Crystal & Symmetry & System & Functional & E$_{surf}$ [J/m^2] \\
\hline
InCd$_2$AgS$_4$ & No. 31 & (120) surface plane & r2SCAN+rVV10 & 0.51 \\
CuNaSe$_2$ & No. 58 & (031) surface plane & r2SCAN & 0.29 \\
chalcopyrite SnCdSb$_2$ & - & (114) surface plane & r2SCAN+rVV10 & 0.63 \\
VCr$_2$O$_6$ & No. 136 & (100) surface plane & r2SCAN & 0.95 \\
SnAuMgLi & No. 216 & (331) surface plane & r2SCAN+rVV10 & 0.67 \\
Fe2TiSi & Fm-3m & (311) surface, no spin & r2SCAN & 3.68 \\
Sr3SiS4 & Pmmm & (001) surface & r2SCAN & 0.01 \\
MnBa$_3$N$_3$ & No. 176 & (10$\bar{1}$1) surface plane & r2SCAN & 0.54 \\
Mn2B3 & Cmcm & (111) surface & r2SCAN & 2.02 \\
Y$_2$SrTe$_4$ & No. 10 & (110) surface plane & r2SCAN+rVV10 & 0.57 \\
filled skutterudite Fe$_4$SrSb$_{12}$ & - & (111) surface plane & r2SCAN & 0.87 \\
K5Te3 & I4/m & (121) surface & r2SCAN & 0.23 \\